Calculated properties

La6SiP2Se3 (space group C2/m) by r2SCAN+rVV10 => shear modulus G 42.1 GPa, Young's modulus 106 GPa, Poisson ratio (ν) 0.26, crystal density 5.65 g/cm3, incompressibility K 72.8 GPa, universal anisotropy index A^U 1.2
monoclinic PoBr (space group C2/m) by r2SCAN shifted to the HSE06 gap with spin–orbit coupling => theoretical absorption edge offset above E_g 0.19 eV, direct absorption edge (α = 10 μm⁻¹) 1.32 eV, 589 nm absorption coefficient due to k-conserving transitions 29 per μm, maximum theoretical PV efficiency for a 0.5-micrometer-thick absorber (direct absorption only) 23.9 %
monoclinic Mg₁₀TiSnO₈(BO₃)₄ (space group C2/m) by DFT-HSE06 => theoretical band gap in the presence of spin-orbit coupling 5.22 eV
tetragonal Ti₅In₂Al (space group I4/mmm) by DFT-r2SCAN (remark: metallic, and in good metals electrons carry most of the heat) => K/G 1.98, speed of sound (longitudinal) 5.54 km s⁻¹, transverse sound velocity 3.04 km s⁻¹, Debye sound velocity v_D 3.39 km s⁻¹, Debye characteristic temperature 385 K, minimum lattice contribution to the thermal conductivity 0.94 W m-1 K-1
triclinic La₂CoRuO₈ (space group P1̄) by r2SCAN+U => number of 5d electrons per lanthanum atom in filled states 1.1, centroid of the occupied La 5d PDOS (E_VBM = 0) -3.11 eV, number of 4f electrons per lanthanum atom in filled states 0.2, centroid of the occupied La 4f PDOS (E_VBM = 0) -2.01 eV, number of 3d electrons per cobalt atom in filled states 7.0, centroid of the occupied Co 3d PDOS (E_VBM = 0) -3.45 eV
GaMo4Te4Se4 (space group F-43m) by DFT-r2SCAN => Bader volume averaged over Ga sites 17.1 Å³, Bader volume averaged over Mo sites 15.0 Å³, Bader volume averaged over Te sites 31.1 Å³, Bader volume averaged over Se sites 26.9 Å³
tetragonal LiBaAlBi₂ (space group I4̄m2) by r2SCAN+rVV10 shifted to the HSE06 gap => long-wavelength index of refraction 4.15, electronic contribution to the dielectric constant 17.2, refractive index at 589 nm 4.02, Δn(λ → ∞) 0.651, birefringence at 589 nm 0.135, direct absorption edge (α = 1 μm⁻¹) 0.39 eV
monoclinic Gd₅Ru₂O₁₂ (space group C2/m) by r2SCAN shifted to the HSE06 gap => long-wavelength index of refraction 2.32, electronic contribution to the dielectric constant 5.40, refractive index at 589 nm 2.72, Δn(λ → ∞) 0.310, birefringence at 589 nm 1.029, direct absorption edge (α = 1 μm⁻¹) 2.23 eV
monoclinic CoCr₃(PO₄)₄ (space group Pm) by r2SCAN+U => mean Co spin moment together with the spin it induces in its surroundings 4 μB
Ni5Pt2Cu2 (space group C2/m) by DFT-r2SCAN => enthalpy of formation 0.0 eV/atom
monoclinic Ir₃Te₄Se₂ (space group C2/m) by DFT-r2SCAN => 5d-projected local density of states at the Fermi level per eV per iridium atom 0.19, 5s-projected local density of states at the Fermi level per eV per tellurium atom 0.022, 5p-projected local density of states at the Fermi level per eV per tellurium atom 0.10, 4p-projected local density of states at the Fermi level per eV per selenium atom 0.20
Sc2Zn3In3 (space group Pmmm) by DFT-r2SCAN => shortest Zn–In distance 2.92 Å, nearest-neighbour Zn–Zn distance 2.93 Å, shortest Sc–Zn distance 2.97 Å, nearest-neighbour In–In distance 3.02 Å